- GeNa2S3Sn in Cm, monoclinic, (010) facet: r2SCAN surface energy 0.4 J/m²